Simulation summary

HSE06 predicts that ScRh2In (space group Fm-3m) has a calculated energy band gap of 0.00 eV.
HSE12 predicts that La3AsP (space group C2/m) has a calculated energy band gap of 0.00 eV.
PBEsol gives RbAlTe2 (space group I4/mcm) (in the unit cell of KAlTe2) a calculated energy band gap of 1.62 eV.
HSE06 predicts that VNiSi (space group Imma) (in the unit cell of NbNiSi) has a calculated energy band gap of 0.00 eV.
optPBE-vdW predicts that MoPt2Se4Te2 (space group C2/m) has a calculated energy band gap of 0.00 eV.
HSE06 gives In4AlPAs4 (space group Imm2) (at 3 GPa) a calculated energy band gap of 1.21 eV.
LDA gives ordered Sc0.5Al0.5N (space group P4/mmm) ((001) plane strained biaxially by -2.4%) a calculated energy band gap of 0.48 eV.
PBEsol predicts that Mo6RuAl (space group Pm-3) has a calculated energy band gap of 0.00 eV.